Simulation summary

formula & space group & system & functional & remark & result \\
\hline
La$_{2}$Ni$_{2}$Zn & Immm & r2SCAN structure, axes a < b < c & r²SCAN + Boltzmann transport with a constant mean free path & this method missed its lab check; the bands' parts of the mean Hall coefficient nearly cancel, so unequal scattering could change even its sign & effective carrier density derived from the magnitude of the averaged Hall coefficient at 295 K 11.1 ×10²² cm⁻³; μ$_{Hall}$/ℓ (T = 295 K, MFP ℓ in nm) 0.355 cm² V⁻¹ s⁻¹ \\
gaseous V(NEtMe)3 & - & name: tris(ethylmethylamido)vanadium & ωB97M-V//ωB97X-D3(BJ) & not checked against measurements; spin-contaminated & VIE 6.54 eV \\